First-principles data

α-cristobalite SiO2(101) slab with single (Q3) silanols at a coverage of 4.9 nm⁻², O atom (bonded to O and Si of the surface) of reacted atomic O (turned into HO2 (with OH from the slab, on Si)), at a coverage of 0.61/nm² by r²SCAN on r²SCAN+rVV10 geometries (remark: other products may be lower) -> net Bader charge of the oxygen atom in the ground state -0.80 e
corundum (Al2O3), Al-site C (C(Al)), charge +1, atom: O with 1 C at 1.30 Å and 1 Al at 2.01 Å, 1.3 Å from the defect by r2SCAN -> net Bader charge on O in the ground state -1.38 e, O Bader charge variation ΔQ with respect to the perfect lattice 0.29 e
Mo(110)-(2×1)-O (θ = 1/2, 3-fold hollow sites), O atom (bonded to H and C, and to 2 Mo of the surface) of intact adsorbed iPrOH, at a coverage of 0.89/nm² by r²SCAN on r²SCAN+rVV10 geometries -> net Bader charge of the oxygen atom in the ground state -1.23 e, Bader charge on O in the core-hole state, including the charge of the hole -0.85 e, Bader electrons gained by the adsorbate upon core-hole creation (overestimates the charge transfer) 0.35
monoclinic HfO2, H–Si complex (H(i)–Si(Hf)), charge -1, atom: O with 3 Hf at 2.06 to 2.11 Å, 2.0 Å from the defect by r2SCAN -> net Bader charge on O in the ground state -1.28 e, O Bader charge variation ΔQ with respect to the perfect lattice 0.07 e
(0001) face of ruthenium with 25% of its hcp hollows filled by oxygen in a 2×2 superstructure, O atom (bonded to S, and to Ru of the surface) of intact adsorbed MeSO3H, at a coverage of 0.99/nm² by r²SCAN on r²SCAN+rVV10 geometries (remark: at best metastable, as a reacted form is lower) -> net Bader charge of the oxygen atom in the ground state -1.34 e, Bader charge on O in the core-hole state, including the charge of the hole -0.78 e, Bader electrons gained by the adsorbate upon core-hole creation (overestimates the charge transfer) 0.26
baddeleyite (ZrO2), Zr-site Ag (Ag(Zr)), net charge -1 e by r2SCAN -> average Bader charge of 2 O atoms 2.0 Å from the defect center (lower-valued of 2 types at that distance) -1.19 e, mean net Bader charge of 2 oxygen atoms located 2.0 Å from the center of the defect (algebraically higher of 2 site types there) -1.12 e, ⟨q_Bader⟩ over 2 O atoms at 2.9 Å from the defect centre -1.27 e, O Bader charge (one atom, 3.0 Å from the defect center) -1.31 e, Zr Bader charge (one atom, 3.0 Å from the defect center) 2.65 e, O Bader charge (one atom, 3.1 Å from the defect center) -1.31 e
clean amorphous InGaZnO4, surface O atom (bonded to O and 2 Ga; 2.4 Å below the adsorbate-free surface's top heavy atom; one of 2 alike) beside reacted XeF2 (split into Xe (on Zn) and 2 × F (on Ga)), at a coverage of 0.86/nm² by r²SCAN on r²SCAN+rVV10 geometries (remark: one small patch, and a learned potential made the glass; other products may be lower; less sure, as electrons probably drifted into a level that the hole pulls down) -> Bader charge on O in the core-hole state, including the charge of the hole -0.44 e
wurtzite ZnO in P63mc, Sb on Zn's site, charge +1 by r2SCAN -> O Bader charge (one atom, 2.0 Å from the defect center) -1.28 e, ⟨q_Bader⟩ over 3 O atoms at 2.1 Å from the defect centre -1.27 e, ⟨q_Bader⟩ over 2 Zn atoms at 3.1 Å from the defect centre 1.26 e, ⟨q_Bader⟩ over 2 Zn atoms at 3.2 Å from the defect centre 1.27 e, O Bader charge (one atom, 3.3 Å from the defect center) -1.28 e, ⟨q_Bader⟩ over 5 Zn atoms at 3.4 Å from the defect centre 1.27 e